{"formula": "bare Ru(0001)", "case": "surface Ru atom (bonded to 9 Ru, and to C and O of the adsorbate; 0.1 Å above the adsorbate-free surface's top heavy atom) beside intact adsorbed butanal, coverage 0.99 per nm²", "xc": "PBEsol ΔSCF on r²SCAN+rVV10 geometries", "remark": "its lab check passed, but had no case like this", "Fermi-referenced Ru 3d5/2 XPS binding energy calibrated to a single measured peak [eV]": 279.80, "ΔBE(Ru 3d5/2) vs. the substrate peak [eV]": -0.19}
{"formula": "bare RuAl(110)", "case": "surface Ru atom (bonded to 6 Al and 4 Ru, and to Mo of the adsorbate; 0.3 Å below the adsorbate-free surface's top heavy atom) beside intact adsorbed MoF6, coverage 1.00 per nm²", "xc": "RPBE ΔSCF on r²SCAN+rVV10 geometries", "remark": "its lab check passed, but had no case like this; partly dissociated, with a bond stretched by over 18%; its calibration, in a metal, may not carry over; at best metastable, as a reacted form is lower", "Fermi-referenced Ru 3d5/2 XPS binding energy calibrated to a single measured peak [eV]": 279.23}